Simulation summary

r2SCAN gives rhombohedral tantalum vanadium silicide Ta2V3Si (#166) an absorption cross section per unit volume of a small sphere in water from 400 to 700 nm of 12 μm²/μm³ and an absorption cross section per unit volume of a small sphere in water from 700 to 1350 nm of 4.6 μm²/μm³.

r2SCAN predicts that tetragonal AgBiOSe (#129) has an elastic tensor component C11 of 139 GPa, an elastic tensor component C12 of 71.8 GPa, an elastic tensor component C13 of 53.2 GPa, an elastic tensor component C33 of 104 GPa, an elastic tensor component C44 of 25.5 GPa and an elastic tensor component C66 of 52.6 GPa.

r2SCAN gives orthorhombic La-Sc compound La13Sc3 (#38) a heat of formation of 0.1 eV atom⁻¹.

r2SCAN+rVV10 gives triclinic C9H7IN2O (#2) a mean net atomic charge of C from Bader analysis of 0.30 e, a mean net atomic charge of H from Bader analysis of 0.14 e, a mean net atomic charge of O from Bader analysis of -1.24 e, a mean net atomic charge of N from Bader analysis of -1.30 e and a mean net atomic charge of I from Bader analysis of 0.12 e.

r2SCAN+rVV10 gives monoclinic CrPSe3S (#12) a me*[010] of 0.49 m_0, a CB effective mass me* at 7° from the a* direction of 0.97 m_0 and an effective electron mass at 7° to the c direction of 2.4 m_0.

r2SCAN+rVV10 predicts that triclinic C9H10Cl2CuN2 (#2) has an incompressibility of 13 GPa.

r2SCAN predicts that hexagonal Nb4GeC2As (#187) has an incompressibility of 210 GPa.

r2SCAN predicts that MoPt2-type VPt2 has an unscreened plasma frequency of 4.13 eV, a root-mean-square Fermi velocity of 4.28 ×10⁵ m/s, a resistivity–mean free path product (ρλ) of 14.7 ×10⁻¹⁶ Ω m², a smallest principal plasma frequency of 3.07 eV, a maximum Drude plasma frequency of 5.25 eV and a product of resistivity and electron mean free path along the most favourable axis of 10.4 ×10⁻¹⁶ Ω m².

HSE06 gives monoclinic ordered Cs0.5K0.5Cl3 (#10) a computed direct gap Eg^dir of 3.73 eV and a computed SOC-corrected band gap of 3.64 eV.

r2SCAN predicts that tetragonal Ba-Ag-Zn-Ga compound Ba2Ag4Zn3Ga (#115) has an interband ε2 at 0.5 eV of 93, an interband ε2 at 0.75 eV of 55, an interband ε2 at 1 eV of 40, an interband ε2 at 1.25 eV of 32, an interband ε2 at 1.5 eV of 28 and an interband ε2 at 2 eV of 18.

r2SCAN gives tetragonal Fe-Rh compound Fe2Rh3 (#139) a product of resistivity and electron mean free path along the least favourable axis of 22.4 ×10⁻¹⁶ Ω m² and a spin polarisation of the current of 66 %.

r2SCAN+rVV10 predicts that C18H17N3 (P-1) has an average QTAIM atomic volume of C of 9.7 Å^3, an average QTAIM atomic volume of H of 6.6 Å^3 and an average QTAIM atomic volume of N of 20.9 Å^3.

r2SCAN+U predicts that monoclinic FeP2O7 (#11) has a density ρ of 2.71 g/cm^3.

r2SCAN predicts that triclinic niobium sulfide Nb3S5 (#1) has a N(EF) of 0.086 per eV per atom.

r2SCAN gives orthorhombic potassium calcium hydride KCaH3 (#62) a me* of 0.60 m_0.

r2SCAN+rVV10 shifted to the HSE06 gap predicts that Ba2BiAlSe5 (Cmc21) has a long-wavelength limit of the optical refractive index n∞ of 2.65, an optical dielectric constant of 7.03, a refractive index n (λ = 589 nm) of 2.92, a zero-frequency electronic birefringence Δn(0) of 0.095, a birefringence at a wavelength of 589 nm of 0.133 and a direct absorption onset at α = 1 μm⁻¹ of 2.62 eV.